Simulation summary

Compound, System, Theory, avg. NN distance r_NN [Å], Vertical distance between the film's topmost and bottommost nuclei [Å], Smallest interatomic separation [Å]
B11 TiAg, "(100) facet, 7.2-Å-thick slab", PBEsol, 2.736, 5.755, 2.606